First-principles data

tetragonal Sr2MgSi2 (space group P4/mbm)
functional: r2SCAN meta-GGA
net moment: 0.12 μB/atom

orthorhombic copper strontium tin selenide (space group Ama2)
functional: r2SCAN+rVV10
net moment: 0.00 μB/atom